First-principles data

Formula  Space group  System  measured  Functional  Remark  Result
cubic GaAl3N4  No. 215  biaxially strained by +1.6% in the (001) plane  -  DFT-PBE  -  mean electronic relative permittivity 4.900; long-wavelength refractive index (mean over directions) 2.214; birefringence (extraordinary less ordinary index) 0.000
chalcopyrite ZnSiAs2  I-42d  -2% biaxial strain in the (001) plane  unstrained ZnSiAs2 (I-42d): electronic permittivity = 10.308 (in the basal plane); unstrained ZnSiAs2 (chalcopyrite, I-42d): refractive index = 3.19 (at 10600 nm)  DFT-PBEsol  doubtful  mean electronic relative permittivity 12.98; long-wavelength refractive index (mean over directions) 3.603